Within PET-OMat-S (machine-learned potential), chalcopyrite Ga$_{0.5}$Al$_{0.5}$N (-0.75% isotropic strain within the (001) plane) is found to have a volume of 11.1 Å³/atom.